RPBE at r²SCAN's lattice gives O on F's site next to O on F's site in CaF2 (Fm-3m) (charge 0, D2h symmetry) a d(O–O) at the defect of 1.540 Å.

r2SCAN predicts that an O–Hf defect pair (O_i–Hf_Ga) in monoclinic Ga2O3 (charge state +1, 6-fold coordinated Ga site and 3-fold coordinated O site, C1 symmetry) has a d(O–O) at the defect of 1.529 Å and a net μ_spin of 0 Bohr magnetons.

r²SCAN+rVV10 gives an O atom (bonded to O) of intact adsorbed O3 on fluorinated (-111) facet of m-HfO2 (θ_F = 18.3 nm⁻²) (adsorbed at an areal density of 0.76/nm²) (remark: the surface is metastable, as it has a lower form) a bond length d(O-O) of 1.24 Å and a height h above the top non-H atom of the adsorbate-free slab of 0.9 Å.